First-principles data

Formula  Symmetry  Functional  Result
tetragonal La₄Ga₂N  I4/mmm, tetragonal  DFT (r2SCAN)  number of 4p electrons per gallium atom in filled states 2.2; gallium 4p band centre (filled states only, Fermi level at zero) -1.02 eV; number of 2p electrons per nitrogen atom in filled states 3.9; nitrogen 2p band centre (filled states only, Fermi level at zero) -3.00 eV
monoclinic Ba₂PdAsH  P2₁/m, monoclinic  r²SCAN+rVV10  number of 4p electrons per arsenic atom in filled states 4.7; arsenic 4p band centre (filled states only, valence band top at zero) -2.08 eV; number of 1s electrons per hydrogen atom in filled states 1.4; hydrogen 1s band centre (filled states only, valence band top at zero) -4.77 eV
Ba3TeSe2  Immm  r²SCAN+rVV10  number of 5p electrons per barium atom in filled states 6.0; barium 5p band centre (filled states only, valence band top at zero) -12.27 eV; number of 5s electrons per tellurium atom in filled states 1.8; tellurium 5s band centre (filled states only, valence band top at zero) -9.14 eV; number of 5p electrons per tellurium atom in filled states 5.4; tellurium 5p band centre (filled states only, valence band top at zero) -0.85 eV
hexagonal LiNb₂B₆  P6/mmm, hexagonal  DFT (r2SCAN)  number of 4d electrons per niobium atom in filled states 4.0; niobium 4d band centre (filled states only, Fermi level at zero) -3.89 eV; number of 2p electrons per boron atom in filled states 2.5; boron 2p band centre (filled states only, Fermi level at zero) -4.72 eV
rhombohedral ordered Ga₀.₅Al₀.₅Bi  R3m, rhombohedral  r²SCAN+rVV10  number of 4s electrons per gallium atom in filled states 1.2; gallium 4s band centre (filled states only, Fermi level at zero) -6.49 eV; number of 4p electrons per gallium atom in filled states 1.9; number of 3p electrons per aluminum atom in filled states 1.9; number of 6s electrons per bismuth atom in filled states 1.6; bismuth 6s band centre (filled states only, Fermi level at zero) -11.28 eV
tetragonal ordered ZrGe₀.₅Si₀.₅Te  P4̄m2, tetragonal  r²SCAN+rVV10  number of 4d electrons per zirconium atom in filled states 3.1; zirconium 4d band centre (filled states only, Fermi level at zero) -2.70 eV; number of 4s electrons per germanium atom in filled states 1.3; germanium 4s band centre (filled states only, Fermi level at zero) -8.89 eV; number of 4p electrons per germanium atom in filled states 2.8; number of 3p electrons per silicon atom in filled states 2.8
hexagonal CsGdO₂  P6₃/mmc, hexagonal  DFT (r2SCAN)  number of 5p electrons per cesium atom in filled states 5.9; cesium 5p band centre (filled states only, valence band top at zero) -7.99 eV; number of 5d electrons per gadolinium atom in filled states 1.2; gadolinium 5d band centre (filled states only, valence band top at zero) -1.70 eV; number of 4f electrons per gadolinium atom in filled states 7.1; gadolinium 4f band centre (filled states only, valence band top at zero) -2.17 eV
hexagonal ScSe  P6̄m2, hexagonal  DFT (r2SCAN)  number of 3d electrons per scandium atom in filled states 1.9; scandium 3d band centre (filled states only, Fermi level at zero) -2.73 eV; number of 4p electrons per selenium atom in filled states 4.7; selenium 4p band centre (filled states only, Fermi level at zero) -4.43 eV
C2H7N7O  P21/c  r²SCAN+rVV10  number of 2p electrons per nitrogen atom in filled states 3.7; nitrogen 2p band centre (filled states only, valence band top at zero) -4.94 eV
orthorhombic Rb₅NbS₄Cl₂  Amm2, orthorhombic  r²SCAN+rVV10  number of 4p electrons per rubidium atom in filled states 6.0; rubidium 4p band centre (filled states only, valence band top at zero) -10.01 eV; number of 4d electrons per niobium atom in filled states 3.8; number of 3p electrons per sulfur atom in filled states 4.9; sulfur 3p band centre (filled states only, valence band top at zero) -1.24 eV; number of 3p electrons per chlorine atom in filled states 5.8
hexagonal HfCr₃Ge₂  P6₃/mmc, hexagonal  DFT (r2SCAN)  number of 5d electrons per hafnium atom in filled states 3.1; hafnium 5d band centre (filled states only, Fermi level at zero) -2.83 eV; number of 3d electrons per chromium atom in filled states 5.1; chromium 3d band centre (filled states only, Fermi level at zero) -2.50 eV; number of 4s electrons per germanium atom in filled states 1.3; germanium 4s band centre (filled states only, Fermi level at zero) -9.81 eV
tetragonal Sr₂AgAu₄Ga₃  P4̄m2, tetragonal  DFT (r2SCAN)  number of 4p electrons per gallium atom in filled states 2.6; gallium 4p band centre (filled states only, Fermi level at zero) -2.97 eV
orthorhombic Sc₂Pd₈Si  Immm, orthorhombic  DFT (r2SCAN)  number of 3d electrons per scandium atom in filled states 1.7; scandium 3d band centre (filled states only, Fermi level at zero) -2.68 eV; number of 4d electrons per palladium atom in filled states 9.3; palladium 4d band centre (filled states only, Fermi level at zero) -3.05 eV; number of 3p electrons per silicon atom in filled states 2.7; silicon 3p band centre (filled states only, Fermi level at zero) -4.22 eV
orthorhombic Ni₁₄IrGe  Amm2, orthorhombic  DFT (r2SCAN)  number of 4p electrons per germanium atom in filled states 3.1; germanium 4p band centre (filled states only, Fermi level at zero) -5.30 eV
LuYO3  C2  DFT (r2SCAN)  number of 2p electrons per oxygen atom in filled states 4.9; oxygen 2p band centre (filled states only, valence band top at zero) -1.76 eV
monoclinic Ba₂Au₇Ga₂  C2/m, monoclinic  DFT (r2SCAN)  number of 5p electrons per barium atom in filled states 6.0; barium 5p band centre (filled states only, Fermi level at zero) -13.93 eV; number of 5d electrons per gold atom in filled states 9.7; gold 5d band centre (filled states only, Fermi level at zero) -4.47 eV; number of 4s electrons per gallium atom in filled states 1.4; gallium 4s band centre (filled states only, Fermi level at zero) -6.74 eV
monoclinic Ir₅CuGa₆  P2/m, monoclinic  DFT (r2SCAN)  number of 5d electrons per iridium atom in filled states 8.1; iridium 5d band centre (filled states only, Fermi level at zero) -3.18 eV; number of 3d electrons per copper atom in filled states 9.7; copper 3d band centre (filled states only, Fermi level at zero) -3.55 eV; number of 4s electrons per gallium atom in filled states 1.0; gallium 4s band centre (filled states only, Fermi level at zero) -8.25 eV
orthorhombic KSbF₄  Pmmn, orthorhombic  DFT (r2SCAN)  number of 3p electrons per potassium atom in filled states 6.0; potassium 3p band centre (filled states only, valence band top at zero) -11.15 eV; number of 5s electrons per antimony atom in filled states 1.6; antimony 5s band centre (filled states only, valence band top at zero) -5.34 eV; number of 5p electrons per antimony atom in filled states 1.2; antimony 5p band centre (filled states only, valence band top at zero) -3.85 eV
monoclinic Fr₂RaI₄  C2/m, monoclinic  r²SCAN+rVV10  number of 5p electrons per iodine atom in filled states 5.7; iodine 5p band centre (filled states only, valence band top at zero) -0.89 eV
MnPd6Zn  P4/mmm  DFT (r2SCAN)  number of 3d electrons per manganese atom in filled states 5.4; manganese 3d band centre (filled states only, Fermi level at zero) -2.94 eV; number of 4d electrons per palladium atom in filled states 9.4; palladium 4d band centre (filled states only, Fermi level at zero) -2.67 eV; number of 3d electrons per zinc atom in filled states 10; zinc 3d band centre (filled states only, Fermi level at zero) -7.00 eV
monoclinic Sc₅S₆  C2/m, monoclinic  DFT (r2SCAN)  number of 3d electrons per scandium atom in filled states 1.8; number of 3p electrons per sulfur atom in filled states 4.8; sulfur 3p band centre (filled states only, Fermi level at zero) -4.87 eV
tetragonal TaNb₄Ni₄P₄  I4/m, tetragonal  DFT (r2SCAN)  number of 3p electrons per phosphorus atom in filled states 3.6; phosphorus 3p band centre (filled states only, Fermi level at zero) -5.59 eV
orthorhombic La₂Ru₅Si₄  Fmmm, orthorhombic  DFT (r2SCAN)  number of 3p electrons per silicon atom in filled states 2.6; silicon 3p band centre (filled states only, Fermi level at zero) -3.70 eV
NaWO2(PO4)  P21/c  DFT (r2SCAN)  number of 5d electrons per tungsten atom in filled states 3.1; tungsten 5d band centre (filled states only, valence band top at zero) -3.86 eV; number of 3p electrons per phosphorus atom in filled states 1.0; phosphorus 3p band centre (filled states only, valence band top at zero) -5.23 eV; number of 2p electrons per oxygen atom in filled states 4.9; oxygen 2p band centre (filled states only, valence band top at zero) -2.51 eV
orthorhombic Pt₂CdGe  Pmmn, orthorhombic  DFT (r2SCAN)  number of 5d electrons per platinum atom in filled states 9.1; platinum 5d band centre (filled states only, Fermi level at zero) -3.62 eV; number of 4d electrons per cadmium atom in filled states 10; cadmium 4d band centre (filled states only, Fermi level at zero) -8.85 eV; number of 4s electrons per germanium atom in filled states 1.5; germanium 4s band centre (filled states only, Fermi level at zero) -9.29 eV
tetragonal Mg₂IrPd  P4/mmm, tetragonal  DFT (r2SCAN)  number of 5d electrons per iridium atom in filled states 8.7; iridium 5d band centre (filled states only, Fermi level at zero) -1.89 eV; number of 4d electrons per palladium atom in filled states 9.6; palladium 4d band centre (filled states only, Fermi level at zero) -3.01 eV
orthorhombic ordered In₂.₅Ga₀.₅Bi  Pbam, orthorhombic  r²SCAN+rVV10  number of 5s electrons per indium atom in filled states 1.4; indium 5s band centre (filled states only, Fermi level at zero) -4.49 eV; number of 5p electrons per indium atom in filled states 1.6; indium 5p band centre (filled states only, Fermi level at zero) -3.69 eV; number of 4s electrons per gallium atom in filled states 1.4; gallium 4s band centre (filled states only, Fermi level at zero) -5.26 eV
Cs2NaRhH6  P-3m1  DFT (r2SCAN)  number of 5p electrons per cesium atom in filled states 6.0; cesium 5p band centre (filled states only, valence band top at zero) -7.86 eV; number of 4d electrons per rhodium atom in filled states 8.4; rhodium 4d band centre (filled states only, valence band top at zero) -0.91 eV; number of 1s electrons per hydrogen atom in filled states 1.3; hydrogen 1s band centre (filled states only, valence band top at zero) -1.78 eV
triclinic C₇H₁₁N₃O₃  P1̄, triclinic  r²SCAN+rVV10  number of 2p electrons per nitrogen atom in filled states 2.8; nitrogen 2p band centre (filled states only, valence band top at zero) -5.27 eV
tetragonal KLaSe₄  P4/nbm, tetragonal  r²SCAN+rVV10  number of 3p electrons per potassium atom in filled states 6.0; potassium 3p band centre (filled states only, valence band top at zero) -13.80 eV; number of 5d electrons per lanthanum atom in filled states 1.8; number of 4f electrons per lanthanum atom in filled states 0.2; lanthanum 4f band centre (filled states only, valence band top at zero) -1.68 eV; number of 4p electrons per selenium atom in filled states 4.5
Y3InTe  P21/m  r²SCAN+rVV10  number of 5s electrons per tellurium atom in filled states 1.6; tellurium 5s band centre (filled states only, Fermi level at zero) -12.59 eV; number of 5p electrons per tellurium atom in filled states 4.5; tellurium 5p band centre (filled states only, Fermi level at zero) -4.33 eV
tetragonal Y₅Ni₂Si  I4/mcm, tetragonal  DFT (r2SCAN)  number of 4d electrons per yttrium atom in filled states 2.1; yttrium 4d band centre (filled states only, Fermi level at zero) -1.68 eV; number of 3d electrons per nickel atom in filled states 8.9; nickel 3d band centre (filled states only, Fermi level at zero) -1.94 eV; number of 3p electrons per silicon atom in filled states 3.3; silicon 3p band centre (filled states only, Fermi level at zero) -2.13 eV